r2SCAN+rVV10 gives the band of the Si-O stretch of OH bonded to Si (mixed with the bend of OH bonded to Si; one mode per cell) at the reacting site after the step O-H* + Si(nPr)Cl3 → O-Si(nPr)Cl2* + HCl on a-SiO2 (4.1 OH/nm²) (lateral cell size 1.5 nm²) (remark: not checked against measurements; one small patch, and a learned potential made the glass; the product may have lower forms) an infrared intensity I⊥ (per cell, field perpendicular to the surface plane) of 46 km/mol. rev-vdW-DF2 predicts that the band of the bend of OH bonded to Hf and Si (one mode per cell) at the reacting site after the step O-H* + HfCl4 → O-HfCl3* + HCl on Si(100)-(2×1) with 0.5 ML OH and 0.5 ML H (one of each on every dimer, OH all on one side of the row) (lateral cell size 1.2 nm²) (remark: not checked against measurements; the product may have lower forms) has an infrared intensity I⊥ (per cell, field perpendicular to the surface plane) of 61 km/mol.